{"formula": "CsMgAgS2", "sg": "Cmme", "case": "+3% biaxial strain in the (010) plane", "xc": "r²SCAN", "remark": "without LO-TO splitting", "top zone-centre optical mode [cm^-1]": 372}
{"formula": "BrClLuScTe2", "sg": "#25", "case": "-3% (001) biaxial strain", "xc": "rVV10", "atomic volume [Å³/atom]": 30.1}
{"formula": "Ge2HfNi", "sg": "#129", "xc": "HSE", "elastic stiffness constant C33 [GPa]": 203.0, "elastic stiffness constant C44 [GPa]": 93.52, "Poisson's ratio (Hill)": 0.267, "polycrystalline longitudinal sound velocity [km/s]": 4.801, "polycrystalline transverse sound velocity [km/s]": 2.706, "θD from elastic constants [K]": 356.9}
{"formula": "CdPb2S2Se", "sg": "#8", "case": "+3% (001) biaxial strain", "xc": "r²SCAN", "lattice parameter a [Å]": 18.26, "unit-cell parameter b [Å]": 4.385, "length of lattice vector c [Å]": 4.318, "crystal density [g cm⁻³]": 6.684, "average distance from each atom to its closest neighbor [Å]": 2.680, "shortest Pb–neighbor distance in the first coordination shell [Å]": 2.747}
{"formula": "ordered TaMoSe2.5Te1.5", "sg": "#156", "xc": "optB88-vdW", "remark": "doubtful: it includes the strain energy of another functional's geometry", "formation enthalpy [eV/atom]": -0.52}
{"formula": "ClHSZr", "sg": "#160", "case": "ε_[1-100] = -2.4%, uniaxial", "xc": "DFT-LDA", "strain energy [meV atom⁻¹]": 5.470, "σ_uniaxial (tensile > 0) [GPa]": -4.671}
{"formula": "AlRuAs", "sg": "P4/nmm", "case": "on the lattice of MgRuAs", "xc": "HSE", "electronic density of states near the Fermi level (within about 0.2 eV) [states/eV per atom]": 0.105}
{"formula": "ZrMoN", "sg": "P4/nmm", "case": "-0.5% uniaxial strain along [110]", "xc": "PBEsol+DMFT", "computed energy gap [eV]": 0.00}
{"formula": "ordered Cd0.5Hg0.5Se", "sg": "#122", "xc": "PET-OMAD-S (machine-learned potential)", "minimum optical phonon frequency ω_min at the Γ point (imaginary modes negative) [cm^-1]": 24.85}
{"formula": "Bi3SbGe2O10", "sg": "P1", "xc": "GGA-PBEsol", "CBM effective mass [m_0]": 0.49}
{"formula": "ω-Ti", "case": "ε_[0001] = +1.5%, uniaxial", "xc": "GFN1-xTB (tight binding)", "strain energy [meV atom⁻¹]": 3.450, "σ_uniaxial (tensile > 0) [GPa]": 2.938}
{"formula": "Ni2Ta4S7O5", "sg": "Amm2", "xc": "r2SCAN+rVV10", "remark": "doubtful: it includes the strain energy of another functional's geometry", "formation enthalpy [eV/atom]": -1.53}